Cl transfer to the surface (SiCl2* → SiCl* + Cl*) on the Si-terminated Mo3Si(110) slab with a preadsorbed O layer of 11.8 atoms nm⁻² (in-plane cell area 1.35 nm²) was studied in RPBE//rev-vdW-DF2 (remark: the layer has a lower arrangement that the search missed; the saddle has no imaginary mode on a rigid slab; the surface itself rearranges; the layer rearranges into a higher form than its reference, and a lower one may exist; any barrier to entering the layer is left out), where its transition-state level on the energy profile, with the gas-phase reactant as zero equals -0.41 eV.
the reaction N2O* → N2* + O* on Ru(0001) precovered with 0.6 p-cymene per nm² (1.59 nm² cell, cymene: p-cymene) was studied in r2SCAN+rVV10//rev-vdW-DF2 (remark: the same calculation in rev-vdW-DF2 missed its lab check on clean surfaces' barriers; any barrier to entering the layer is left out), where its transition-state level on the energy profile, with the gas-phase reactant as zero equals -1.40 eV.
Within rev-vdW-DF2, the reaction Ir(cod)(Cp)* → Ir(cyclo[CCHCHCHCH])(cod)* + H* on Ir(211) precovered with 5.5 H per nm² (1.82 nm² cell, cod: 1,5-cyclooctadiene) (remark: this method missed its lab check on clean surfaces' barriers; the barrier may be far too high, as the path may not begin at the reactant's lowest pose) is found to have a transition-state level on the energy profile, with the gas-phase reactant as zero of -1.88 eV.
the reaction HI* → H* + I* on Si-terminated MnP-type RhSi(011) (axes b < a < c) precovered with 8.8 I per nm² (in-plane cell area 1.58 nm²) was studied in RPBE//rev-vdW-DF2 (remark: the barrier may be too high, as the path starts above the reactants' lowest state; the barrier may be too low, as DFT didn't follow the whole path), where its transition-state level on the energy profile, with the gas-phase reactant as zero equals 1.56 eV.
the reaction H2O* → OH* + H* on Mo(321) precovered with 1.2 PhEt per nm² (1.67 nm² cell, PhEt: ethylbenzene) was studied in r2SCAN+rVV10//rev-vdW-DF2 (remark: the same calculation in rev-vdW-DF2 missed its lab check on clean surfaces' barriers; any barrier to entering the layer is left out), where its transition-state level on the energy profile, with the gas-phase reactant as zero equals -0.49 eV.
SiCl4* → SiCl3* + Cl* on CoSi2(111), Si-terminated, 0.7 iPr-DAD nm⁻² precoverage (1.49 nm² cell, iPr-dad: 1,4-diisopropyl-1,4-diazabutadiene) was studied in RPBE//rev-vdW-DF2, where its transition-state level on the energy profile, with the gas-phase reactant as zero equals 1.65 eV.
the reaction Rh(cod)(Cp)* → Rh(Cp)* + cod* on Rh(211) precovered with 7.3 CO per nm² (1.78 nm² cell, cod: 1,5-cyclooctadiene) was studied in optB88-vdW//rev-vdW-DF2 (remark: the same calculation in rev-vdW-DF2 missed its lab check on clean surfaces' barriers; the barrier may be far too high, as the path may not begin at the reactant's lowest pose; DFT didn't follow the whole path), where its transition-state level on the energy profile, with the gas-phase reactant as zero equals -0.88 eV.
WCl5* dissociation into WCl4* and Cl* on the Si-terminated (112) surface of tetragonal WSi2 with 5.6 preadsorbed I atoms per nm² (in-plane cell area 1.24 nm²) was studied in RPBE//rev-vdW-DF2 (remark: the layer has a lower arrangement that the search missed; the surface itself rearranges; the layer rearranges into a higher form than its reference, and a lower one may exist; may include a further rebuilding of the surface; any barrier to entering the layer is left out; the top lies below the separated reactants or products), where its transition-state level on the energy profile, with the gas-phase reactant as zero equals 1.22 eV.
Within optB88-vdW//rev-vdW-DF2, SiH2I2* → SiH2I* + I* on Si-terminated tetragonal MoSi2(112) with 5.6 I/nm² preadsorbed (in-plane cell area 1.24 nm²) (remark: the same calculation in rev-vdW-DF2 missed its lab check on clean surfaces' barriers; the barrier may be far too high, as the path may not begin at the reactant's lowest pose; the surface itself rearranges; the layer rearranges into a higher form than its reference, and a lower one may exist; the search may have missed a lower arrangement of the layer) is found to have a transition-state level on the energy profile, with the gas-phase reactant as zero of 0.75 eV.
the reaction Ti(CH3)2Cp2* → Ti(CH2)(CH3)Cp2* + H* on Si-terminated C54-TiSi2(111) precovered with 17.6 Ti per nm² (in-plane cell area 1.82 nm²) was studied in optB88-vdW//rev-vdW-DF2 (remark: the same calculation in rev-vdW-DF2 missed its lab check on clean surfaces' barriers; the program warned about an electronic state), where its transition-state level on the energy profile, with the gas-phase reactant as zero equals -2.51 eV.
the surface step Co(CO)4(ads) → Co(CO)3(ads) + CO(ads) on Al/Co-terminated CoAl(110) with a preadsorbed C2H5 coverage of 3.3 nm⁻² (in-plane cell area 0.91 nm²) was studied in RPBE//rev-vdW-DF2 (remark: the barrier may be too high, as the path starts above the reactants' lowest state), where its transition-state level on the energy profile, with the gas-phase reactant as zero equals -1.20 eV.
Within r2SCAN+rVV10//rev-vdW-DF2, the surface reaction SiH3Cl* → SiH3* + Cl* on silicon-terminated NiSi2(111) precovered with 7.8 CO/nm² (in-plane cell area 1.15 nm²) (remark: the same calculation in rev-vdW-DF2 missed its lab check on clean surfaces' barriers; the layer has a lower arrangement that the search missed; the surface itself rearranges; counts from the reactant's rearranged layer; the top may be too high, as its layer is in a higher form than the reactant's; the layer is metastable) is found to have a transition-state level on the energy profile, with the gas-phase reactant as zero of 0.92 eV.
the reaction Al(CH3)2Cl* → Al(CH3)Cl* + CH3* on Al-terminated RuAl(100) precovered with 2.5 Me-amd per nm² (1.61 nm² cell, Me-amd: N,N'-dimethylacetamidinate) was studied in RPBE//rev-vdW-DF2 (remark: the layer rearranges into a higher form than its reference, and a lower one may exist; any barrier to entering the layer is left out), where its transition-state level on the energy profile, with the gas-phase reactant as zero equals 1.41 eV.